Task: estimate the rev-vdW-DF2 result for the reaction Ti(CH2)* → Ti* + CH2* on Al-terminated γ-TiAl(110) (remark: the saddle has no imaginary mode on a rigid slab; the barrier may be too low, as DFT didn't follow the whole path).
Answer: Ti-C bond length in the transition state (breaking bond) 4.00 Å, Bader charge on the adsorbate in the transition state (net) -0.95 e and zero-point energy contribution to the forward activation barrier -0.02 eV